First-principles data

Crystal; Symmetry; Method; Remark; Electron effective mass [electron masses]
CsGeI2Br; P4/mmm; PBEsol; doubtful: the gap is so narrow that the bands may be inverted; 0.06